Simulation summary

[r2SCAN+U shifted to the HSE06 gap] Ca3FeAlZr2SiO12 in I-42d: photon energy at which the direct absorption coefficient reaches 1 μm⁻¹ = 4.57 eV, computed absorption threshold measured from the band-gap energy = 0.11 eV, photon energy at which the direct absorption coefficient reaches 10 μm⁻¹ = 5.13 eV, direct contribution to the absorption coefficient at 589 nm = 0.00 per μm, ideal PCE at 0.5 μm absorber thickness (direct transitions only) = 0.0 %
[r2SCAN shifted to the HSE06 gap] LiInSnO4 in Imma: photon energy at which the direct absorption coefficient reaches 1 μm⁻¹ = 4.57 eV, computed absorption threshold measured from the band-gap energy = 0.69 eV, photon energy at which the direct absorption coefficient reaches 10 μm⁻¹ = 5.00 eV, direct contribution to the absorption coefficient at 589 nm = 0.00 per μm, ideal PCE at 0.5 μm absorber thickness (direct transitions only) = 0.0 %
[r2SCAN+U shifted to the HSE06 gap] CoSb(PO4)2 in P-1: photon energy at which the direct absorption coefficient reaches 1 μm⁻¹ = 3.26 eV, computed absorption threshold measured from the band-gap energy = 0.23 eV, photon energy at which the direct absorption coefficient reaches 10 μm⁻¹ = 5.43 eV, direct contribution to the absorption coefficient at 589 nm = 0.00 per μm, ideal PCE at 0.5 μm absorber thickness (direct transitions only) = 2.2 %
[r2SCAN+rVV10 shifted to the HSE06 gap] C3H14FInN2O6P2 in P-1: photon energy at which the direct absorption coefficient reaches 1 μm⁻¹ = 7.01 eV, computed absorption threshold measured from the band-gap energy = 0.12 eV, photon energy at which the direct absorption coefficient reaches 10 μm⁻¹ = 7.60 eV, direct contribution to the absorption coefficient at 589 nm = 0.00 per μm, ideal PCE at 0.5 μm absorber thickness (direct transitions only) = 0.0 %
[r2SCAN+rVV10 shifted to the HSE06 gap] C7H3AgN2O2S in P2_1/c: photon energy at which the direct absorption coefficient reaches 1 μm⁻¹ = 3.15 eV, computed absorption threshold measured from the band-gap energy = 0.16 eV, photon energy at which the direct absorption coefficient reaches 10 μm⁻¹ = 3.85 eV, direct contribution to the absorption coefficient at 589 nm = 0.00 per μm, ideal PCE at 0.5 μm absorber thickness (direct transitions only) = 3.0 %
[r2SCAN shifted to the HSE06 gap] Pm2GaSbO7 in Imma (remark: 4f levels left out): photon energy at which the direct absorption coefficient reaches 1 μm⁻¹ = 4.39 eV, computed absorption threshold measured from the band-gap energy = 0.28 eV, photon energy at which the direct absorption coefficient reaches 10 μm⁻¹ = 5.40 eV, direct contribution to the absorption coefficient at 589 nm = 0.00 per μm, ideal PCE at 0.5 μm absorber thickness (direct transitions only) = 0.0 %
[r2SCAN+rVV10 shifted to the HSE06 gap] MgS in P6_3/m: photon energy at which the direct absorption coefficient reaches 1 μm⁻¹ = 4.77 eV, computed absorption threshold measured from the band-gap energy = 0.10 eV, photon energy at which the direct absorption coefficient reaches 10 μm⁻¹ = 5.47 eV, direct contribution to the absorption coefficient at 589 nm = 0.00 per μm, ideal PCE at 0.5 μm absorber thickness (direct transitions only) = 0.0 %
[r2SCAN+U shifted to the HSE06 gap] Li2CoGaF8 in Cmmm: photon energy at which the direct absorption coefficient reaches 1 μm⁻¹ = 4.88 eV, computed absorption threshold measured from the band-gap energy = 0.53 eV, photon energy at which the direct absorption coefficient reaches 10 μm⁻¹ = 5.11 eV, direct contribution to the absorption coefficient at 589 nm = 0.00 per μm, ideal PCE at 0.5 μm absorber thickness (direct transitions only) = 0.0 %
[r2SCAN shifted to the HSE06 gap] Ti2O(PO4)2·H2O in P21: photon energy at which the direct absorption coefficient reaches 1 μm⁻¹ = 4.71 eV, computed absorption threshold measured from the band-gap energy = 0.04 eV, photon energy at which the direct absorption coefficient reaches 10 μm⁻¹ = 4.87 eV, direct contribution to the absorption coefficient at 589 nm = 0.00 per μm, ideal PCE at 0.5 μm absorber thickness (direct transitions only) = 0.0 %
[r2SCAN shifted to the HSE06 gap] Rb2NaInO3 in Cmme: photon energy at which the direct absorption coefficient reaches 1 μm⁻¹ = 3.29 eV, computed absorption threshold measured from the band-gap energy = 0.05 eV, photon energy at which the direct absorption coefficient reaches 10 μm⁻¹ = 3.99 eV, direct contribution to the absorption coefficient at 589 nm = 0.00 per μm, ideal PCE at 0.5 μm absorber thickness (direct transitions only) = 2.3 %
[r2SCAN shifted to the HSE06 gap] Rb3PO4 in Pnma: photon energy at which the direct absorption coefficient reaches 1 μm⁻¹ = 6.36 eV, computed absorption threshold measured from the band-gap energy = 0.93 eV, photon energy at which the direct absorption coefficient reaches 10 μm⁻¹ = 7.01 eV, direct contribution to the absorption coefficient at 589 nm = 0.00 per μm, ideal PCE at 0.5 μm absorber thickness (direct transitions only) = 0.0 %
[r2SCAN shifted to the HSE06 gap] Sn(AsO4)F in Pnma: photon energy at which the direct absorption coefficient reaches 1 μm⁻¹ = 4.97 eV, computed absorption threshold measured from the band-gap energy = 0.81 eV, photon energy at which the direct absorption coefficient reaches 10 μm⁻¹ = 5.69 eV, direct contribution to the absorption coefficient at 589 nm = 0.00 per μm, ideal PCE at 0.5 μm absorber thickness (direct transitions only) = 0.0 %
[r2SCAN+U shifted to the HSE06 gap] Ba2YCo2F11 in P3_2: photon energy at which the direct absorption coefficient reaches 1 μm⁻¹ = 6.20 eV, computed absorption threshold measured from the band-gap energy = 1.16 eV, photon energy at which the direct absorption coefficient reaches 10 μm⁻¹ = 8.42 eV, direct contribution to the absorption coefficient at 589 nm = 0.00 per μm, ideal PCE at 0.5 μm absorber thickness (direct transitions only) = 0.0 %
[r2SCAN+rVV10 shifted to the HSE06 gap] alpha-HfNBr: photon energy at which the direct absorption coefficient reaches 1 μm⁻¹ = 3.23 eV, computed absorption threshold measured from the band-gap energy = 0.00 eV, photon energy at which the direct absorption coefficient reaches 10 μm⁻¹ = 4.56 eV, direct contribution to the absorption coefficient at 589 nm = 0.00 per μm, ideal PCE at 0.5 μm absorber thickness (direct transitions only) = 2.6 %
[r2SCAN+rVV10 shifted to the HSE06 gap] C15H13KN2OS2 in P-1: photon energy at which the direct absorption coefficient reaches 1 μm⁻¹ = 3.76 eV, computed absorption threshold measured from the band-gap energy = 0.75 eV, photon energy at which the direct absorption coefficient reaches 10 μm⁻¹ = 3.82 eV, direct contribution to the absorption coefficient at 589 nm = 0.00 per μm, ideal PCE at 0.5 μm absorber thickness (direct transitions only) = 1.7 %
[r2SCAN shifted to the HSE06 gap] SrGaPaO5 in C2/c: photon energy at which the direct absorption coefficient reaches 1 μm⁻¹ = 5.78 eV, computed absorption threshold measured from the band-gap energy = 0.39 eV, photon energy at which the direct absorption coefficient reaches 10 μm⁻¹ = 6.17 eV, direct contribution to the absorption coefficient at 589 nm = 0.00 per μm, ideal PCE at 0.5 μm absorber thickness (direct transitions only) = 0.0 %
[r2SCAN shifted to the HSE06 gap] SrPa2PuO8 in I-4m2: photon energy at which the direct absorption coefficient reaches 1 μm⁻¹ = 3.37 eV, computed absorption threshold measured from the band-gap energy = 0.61 eV, photon energy at which the direct absorption coefficient reaches 10 μm⁻¹ = 4.45 eV, direct contribution to the absorption coefficient at 589 nm = 0.00 per μm, ideal PCE at 0.5 μm absorber thickness (direct transitions only) = 1.7 %
[r2SCAN+rVV10 shifted to the HSE06 gap] U(PO4)F2 in Pmmn: photon energy at which the direct absorption coefficient reaches 1 μm⁻¹ = 5.79 eV, computed absorption threshold measured from the band-gap energy = 1.66 eV, photon energy at which the direct absorption coefficient reaches 10 μm⁻¹ = 5.85 eV, direct contribution to the absorption coefficient at 589 nm = 0.00 per μm, ideal PCE at 0.5 μm absorber thickness (direct transitions only) = 0.0 %
[r2SCAN+rVV10 shifted to the HSE06 gap] YBr2F in Immm: photon energy at which the direct absorption coefficient reaches 1 μm⁻¹ = 5.20 eV, computed absorption threshold measured from the band-gap energy = 0.45 eV, photon energy at which the direct absorption coefficient reaches 10 μm⁻¹ = 5.51 eV, direct contribution to the absorption coefficient at 589 nm = 0.00 per μm, ideal PCE at 0.5 μm absorber thickness (direct transitions only) = 0.0 %
[r2SCAN+rVV10 shifted to the HSE06 gap] NaAgPbBr4 in Imma: photon energy at which the direct absorption coefficient reaches 1 μm⁻¹ = 3.86 eV, computed absorption threshold measured from the band-gap energy = 0.20 eV, photon energy at which the direct absorption coefficient reaches 10 μm⁻¹ = 4.18 eV, direct contribution to the absorption coefficient at 589 nm = 0.00 per μm, ideal PCE at 0.5 μm absorber thickness (direct transitions only) = 0.1 %
[r2SCAN+rVV10 shifted to the HSE06 gap] C12H6N4 in C2/c: photon energy at which the direct absorption coefficient reaches 1 μm⁻¹ = 5.38 eV, computed absorption threshold measured from the band-gap energy = 0.34 eV, photon energy at which the direct absorption coefficient reaches 10 μm⁻¹ = 5.46 eV, direct contribution to the absorption coefficient at 589 nm = 0.00 per μm, ideal PCE at 0.5 μm absorber thickness (direct transitions only) = 0.0 %
[r2SCAN shifted to the HSE06 gap] Li3AsO4 in Pmn21: photon energy at which the direct absorption coefficient reaches 1 μm⁻¹ = 6.78 eV, computed absorption threshold measured from the band-gap energy = 0.28 eV, photon energy at which the direct absorption coefficient reaches 10 μm⁻¹ = 7.12 eV, direct contribution to the absorption coefficient at 589 nm = 0.00 per μm, ideal PCE at 0.5 μm absorber thickness (direct transitions only) = 0.0 %
[r2SCAN+rVV10 shifted to the HSE06 gap] C6H4BaN2O5 in P-1: photon energy at which the direct absorption coefficient reaches 1 μm⁻¹ = 4.55 eV, computed absorption threshold measured from the band-gap energy = 0.09 eV, photon energy at which the direct absorption coefficient reaches 10 μm⁻¹ = 4.63 eV, direct contribution to the absorption coefficient at 589 nm = 0.00 per μm, ideal PCE at 0.5 μm absorber thickness (direct transitions only) = 0.0 %
[r2SCAN shifted to the HSE06 gap] BaSc4Si5O17 in P2_1/m: photon energy at which the direct absorption coefficient reaches 1 μm⁻¹ = 6.64 eV, computed absorption threshold measured from the band-gap energy = 0.19 eV, photon energy at which the direct absorption coefficient reaches 10 μm⁻¹ = 7.06 eV, direct contribution to the absorption coefficient at 589 nm = 0.00 per μm, ideal PCE at 0.5 μm absorber thickness (direct transitions only) = 0.0 %